Simulation summary

1. ordered Ge0.25Sn0.125Si0.625 (R3m, #160): PET-OMAD-S (machine-learned potential) (remark: doubtful: the cell and its end members may not have kept one structure) mixing energy relative to GeSi3 and GeSn3 in the R3m structure 61.08 meV atom⁻¹